DFT results

zinc-blende boron nitride, pair made of a Mg substitutional on B and a C substitutional on B (Mg_B–C_B), charge -1, spin 1/2, about C1 symmetry, nucleus: B with 4 N at 1.54 to 1.57 Å, 2.31 Å from the atom with the most spin / DD-PBE0 on HSE06 geometries (remark: this charge is never the stable one) / a_iso(¹¹B) 14.6 MHz / ¹¹B anisotropic hyperfine constant b (A∥ = a + 2b) 1.27 MHz / nuclear quadrupole coupling constant of ¹¹B 0.28 MHz / spin density integrated over the atom's Voronoi cell 0.021 electrons